{"compound": "Mo4Se3Te5", "space_group": "Pm", "method": "rev-vdW-DF2", "ΔE_f [eV atom⁻¹]": -0.35}